First-principles data

Q: What does DD-RSH-CAM give for interstitial Mg in InAl3P4 [P-43m] (an ordered alloy) (remark: this charge state isn't settled)?
A: The nearest-neighbor Mg-P distance (charge state 0) is 2.34 Å.